Calculated properties

Crystal	Symmetry	System	Theory	Remark	Formation energy [eV per atom]
Sr2Ca2Sb2O	Imm2	-	PBEsol	-	-1.6
Ca3GaN3	P4/mmm	-	optB88-vdW	doubtful: it includes the strain energy of another functional's geometry	-1.0
SiSbCl	No. 156	-	MACE-MPA-0 (machine-learned potential)	doubtful: it includes the strain energy of another functional's geometry	0.0
Rh2Cu	No. 140	-	PBEsol	-	0.3
Al4SbPS3	No. 187	-	r²SCAN	-	-0.4
Mg3Zn5O8	P3m1	P3m1 order with 12% unlike pairs	SevenNet-l3i5 (machine-learned potential)	-	-1.9
HfVN2	No. 123	ferromagnetic configuration	PBE	doubtful: it includes the strain energy of another functional's geometry	-1.2
MgSnZn2O4	No. 156	-	r²SCAN	doubtful: it includes the strain energy of another functional's geometry	-1.7
Fe2Ni	No. 227	-	PBEsol	-	0.2
Li4SbVO6	C2/c	-	PBE+U	-	-2.3
HfZrO4	No. 65	-	PBE	-	-3.5
InGaNAs	No. 160	-	PBE	-	-0.1